First-principles data

## cleavage of the Si–Si bond in the Si cluster model SiH2(SiH3)-SiH3 by HF in water, 6 further explicit waters, etchant at 1 mol/L, associative path
PBE0-D3(BJ)/SMD//B3LYP-D4 results
remark: this method missed its lab check
ΔG of the reactant complex vs. separated reactants (25 °C): 30.1 kJ mol⁻¹
ΔG_TS1 vs. isolated reactants (Si–F bond making plus 2 H transfers, T = 25 °C): 85.9 kJ mol⁻¹
free energy of the adduct intermediate relative to the isolated reactants at 25 °C: 74.8 kJ mol⁻¹
ΔG‡ measured from the separated reactants at 25 °C (TS2: Si–Si scission and H transfer): 111.0 kJ mol⁻¹
G_rel of the product complex (25 °C, reference: infinitely separated reactants): -19.2 kJ mol⁻¹

## a-InGaZnO (In:Ga:Zn = 10:1:1), In atom (bonded to 5 O; to 6 O without the defect; 3.40 Å from the defect) at interstitial H (charge -1; as H on metal; nearest metals In at 1.8 Å, In at 2.6 Å, In at 2.9 Å, In at 3.0 Å and In at 3.1 Å)
HSE06 on r²SCAN geometries results
remark: such values missed their lab check, which had only other elements; a learned potential made the glass; the structure isn't a minimum in HSE06; usually not the lowest form at this charge
¹¹⁵In nuclear quadrupole coupling constant (C_Q): -211 MHz

## SiH(CH3)3* dissociation into SiH(CH3)2* and CH3* on F-precovered Ir(111) (11.6 F/nm²), 1.03 nm² cell
r²SCAN+rVV10//rev-vdW-DF2 results
remark: the same calculation in rev-vdW-DF2 missed its lab check on clean surfaces' barriers; any barrier to entering the layer is left out; only an estimate, as no saddle converged
Ea,app (from the gas-phase reactant): -2.16 eV

## TiN(111), with a full layer of NH in the places of the next N, Cl atom (bonded to B; accepting 2 H bonds from N; one of 3 alike) of intact adsorbed BCl3, coverage 1.08 per nm²
RPBE ΔSCF on r²SCAN+rVV10 geometries results
remark: its lab check passed, but had no case like this; an idealized termination
binding energy of the Cl 2p3/2 photoemission line (zero at the Fermi level, calibrated using one measured line): 199.07 eV

## Rh (rhodium metal) in Fm-3m, ruthenium atoms randomly occupying rhodium lattice sites, 5.8 per 100 lattice sites
r²SCAN on PBEsol geometries results
approximate Rh share of the projected DOS at the Fermi level: 94 %
approximate Ru share of the projected DOS at the Fermi level: 6 %

## a single Ga adatom on Si(100)-(2×1), with one Cl on each dimer atom
r²SCAN+rVV10 results
remark: this method missed its lab check on barriers; may depend on the cell and k-mesh
hopping barrier along the easiest diffusion direction: 0.397 eV

## perovskite BaTiO3 with 4 Ba replaced by Na and 4 Ti by Nb in a supercell of 8 formula units, one quasi-random cell, stress-free, space group Cc, pseudocubic axes a ≤ b ≤ c, single domain at 0 K and fixed strain
PBEsol results
remark: the same calculation in r2SCAN+rVV10 missed its lab check; the cell is polar, so this may be a frozen ferroelectric's response
mean static relative permittivity: 88.0
static κ along the a axis: 110
zero-frequency dielectric constant for E ∥ b: 76.9
c-axis static dielectric constant: 76.9

## HfN (hafnium mononitride) in Fm-3m, vacancy-assisted Cd migration, on Hf's site, paired with a vacancy of Hf
r²SCAN results
remark: not checked against measurements
solute–vacancy binding energy (positive = attractive): 0.03 eV